First-principles data

Formula, Symmetry, Functional, Magnetic moment per atom [μ_B/atom]
rhombohedral Mo3Te3Br, "R-3, rhombohedral", r2SCAN+rVV10, 0.00